Simulation summary

According to HSE06 hybrid DFT, thallium(I) orthovanadate (space group Imm2, #44) has a calculated smallest direct band-gap energy E_g,dir of 3.58 eV.

According to HSE06 hybrid DFT, Ge3Te2I2 (space group R-3m, #166) has a calculated smallest direct band-gap energy E_g,dir of 1.10 eV.